Computed values

- gas-phase reaction Co(CH2CHCH2)(CO)3 + HI → CoI(CO)3 + CH3CHCH2: ωB97X-D3(BJ) change in entropy from reactants to products at 298 K and 1 bar 69.3 J/(mol K), vibrational zero-point term in ΔrH 2.5 kJ/mol